Compound	Case	Theory	Remark	BDE at 0 K [eV]
the gas-phase dissociation GeHI → GeH + I	-	CCSD(T)//ωB97X-D3(BJ)	not checked against measurements	2.73
unimolecular decomposition of CF3SF5(g) to SF4CF3(g) and F(g)	parent molecule: trifluoromethylsulfur pentafluoride	ωB97M-V//ωB97X-D3(BJ)	not checked against measurements	4.35
the gas-phase dissociation Al2Me6 → AlMe3 + AlMe3	-	CCSD(T)//ωB97X-D3(BJ)	not checked against measurements	0.84
gas-phase dissociation In(CH2tBu)Cl2 → In(CH2tBu)Cl + Cl	-	r2SCAN-D4//ωB97X-D3(BJ)	not checked against measurements	3.88